{"compound": "cubic Laves phase PuPt2", "system": "neutral Pt-on-Pu antisite (PtPu), 24-atom cell, Pt-rich", "method": "r²SCAN", "remark": "doubtful: it includes the strain energy of another functional's geometry", "defect formation enthalpy ΔHf [eV]": -1.91}
{"compound": "Hf2SnS5Se", "system": "In-on-Hf substitution (InHf) (next to 6 S) in a sheet, 1 in 6", "method": "PBEsol", "theoretical max. energy gap near EF [eV]": 0.635, "theoretical electronic gap between occupied and empty levels [eV]": 0.000}
{"compound": "In4Ga2Te3Se3", "space_group": "#156", "system": "neutral Se vacancy (VSe) (site 1 of 3), 36-atom cell, from the pure elements", "method": "LDA", "remark": "doubtful: it includes the strain energy of another functional's geometry", "defect formation enthalpy ΔHf [eV]": 2.65}
{"compound": "TaMn2Si", "space_group": "#225", "system": "neutral Si vacancy (VSi), 32-atom cell", "method": "HSE06", "electronic DOS in a window of about ±0.4 eV centered on the Fermi energy [states/eV per atom]": 0.306, "degree of spin polarisation around EF [%]": -23.77, "net spin magnetization integrated over the cell [μ_B]": 17.65, "maximum site-projected spin moment [μ_B]": 3.045}
{"compound": "BaNiGa2", "space_group": "#166", "system": "(11-20) facet, 8.3 Å film", "method": "HSE06", "remark": "doubtful: it includes the strain energy of another functional's geometry", "surface energy σ [J/m2]": 0.80}
{"compound": "bcc Cr", "system": "(311) facet, 6.4 Å film", "method": "HSE12s", "remark": "doubtful: it includes the strain energy of another functional's geometry", "surface energy σ [J/m2]": 4.20, "experiment": "Cr (Im-3m): mean surface energy = 2.3 J/m² (at the melting point)"}
{"compound": "TaCrGe", "system": "(10-10) film, about 12 Å thick (on the ordered crystal's own axes), with Zr for the outermost Ta", "method": "HSE06", "theoretical band gap [eV]": 0.00}
{"compound": "NbIr", "space_group": "#123", "system": "(101) facet, 11.4 Å film", "method": "MS-B86bl", "remark": "doubtful: it includes the strain energy of another functional's geometry", "surface energy σ [J/m2]": 2.39}
{"compound": "ZrTiWSi2", "space_group": "Cmmm", "method": "HSE06", "average volume per atom [Å^3/atom]": 15.8}
{"compound": "Ti4MoN4", "space_group": "#87", "system": "(100) facet, 13.2 Å film", "method": "PBEsol", "work function [eV]": 3.08}
{"compound": "HfZrCoAs", "system": "(100) film, about 10 Å thick (on the ordered crystal's own axes), with P for the outermost As", "method": "HSEsol", "electronic DOS in a window of about ±0.2 eV centered on the Fermi energy [states/eV per atom]": 0.468, "degree of spin polarisation around EF [%]": 27.15, "maximum site-projected spin moment [μ_B]": 0.958}
{"compound": "Sc4FeIn3", "space_group": "#123", "method": "PBEsol", "electronic DOS in a window of about ±0.4 eV centered on the Fermi energy [states/eV per atom]": 0.659, "degree of spin polarisation around EF [%]": 7.84, "maximum site-projected spin moment [μ_B]": 0.265}
{"compound": "ZrMnRh2", "space_group": "#225", "system": "neutral Rh-on-Zr antisite (RhZr), 32-atom cell, from the pure elements", "method": "r²SCAN", "defect formation enthalpy ΔHf [eV]": 2.53}
{"compound": "Hf2ZrS3Se3", "space_group": "#146", "system": "vanadium-on-Zr substitution, 1 in 4", "method": "rVV10", "substitution energy [eV]": 2.70}
{"compound": "Ca2MgTeS2", "space_group": "Immm", "method": "SevenNet-0 (machine-learned potential)", "Debye temperature from elastic wave velocities [K]": 286.9}
{"compound": "Ba2PdGa2", "system": "(001) film, about 11 Å thick (on the ordered crystal's own axes), with Al for the outermost Ga", "method": "PBEsol", "work function [eV]": 2.58}
{"compound": "Ti2AlC MAX phase", "space_group": "P63/mmc", "system": "Au substituting for Ti, 1 in 16", "method": "LDA", "remark": "doubtful: it includes the strain energy of another functional's geometry", "substitution energy [eV]": 3.32}
{"compound": "elpasolite Rb2NaAlF6", "system": "vanadium-on-Al substitution, 1 in 4", "method": "HSE06", "theoretical electronic gap between occupied and empty levels [eV]": 3.605, "net spin magnetization integrated over the cell [μ_B]": 2, "maximum site-projected spin moment [μ_B]": 1.870}
{"compound": "VInF3", "space_group": "#12", "system": "(110) facet, 11.1 Å film", "method": "HSE06", "maximum site-projected spin moment [μ_B]": 2.034}
{"compound": "A-type Y2O3", "space_group": "#164", "system": "As-on-O substitution (AsO) (4-fold site), 11.1% As", "method": "r²SCAN", "net spin magnetization integrated over the cell [μ_B]": 1, "maximum site-projected spin moment [μ_B]": 0.398}
{"compound": "Ba2LaPd4Sn3", "space_group": "P-4m2", "system": "neutral Pd vacancy (site 3 of 3), 30-atom cell, from the pure elements", "method": "r²SCAN", "defect formation enthalpy ΔHf [eV]": 1.50}
{"compound": "InGaSe3", "space_group": "#12", "system": "isolated sheet, 2 layers", "method": "HSE06+D3(BJ)", "theoretical min. direct gap [eV]": 1.746}
{"compound": "CaZnIn", "space_group": "#157", "system": "neutral Zn vacancy (VZn), 27-atom cell", "method": "LDA", "electronic DOS in a window of about ±0.4 eV centered on the Fermi energy [states/eV per atom]": 0.550}
{"compound": "K3Cu3P2", "space_group": "#166", "system": "neutral Cu vacancy (VCu), 32-atom cell", "method": "PBEsol", "remark": "doubtful", "net spin magnetization integrated over the cell [μ_B]": 0.400, "maximum site-projected spin moment [μ_B]": 0.045}